Within GGA-PBEsol, the Σ3 (44-5)/(-2-27)[1-10] asymmetric tilt grain boundary in bcc W (remark: not checked against measurements) is found to have a work of separation per unit area of 6.85 J/m^2.
Within PBE0-D3(BJ) on r2SCAN+rVV10 geometries, the reaction Si-CH3 + H2 → Si-H + CH4 of one molecule with one Si-CH3 bond in organosilicate glass (SiCOH) with one methyl group to three Si (modelled as Si30C10O55H30) (at one 1.83 Å bond picked for a low transition state, with the attacked Si bonded to 3 O and 1 C, and the leaving C to 3 H and 1 Si at angles of 107°, 112° and 113° to the bond) (remark: not checked against measurements; the glass is a bond-switching model) is found to have a relative energy ΔE of the reactant complex (free gas + empty glass = 0) of -0.11 eV.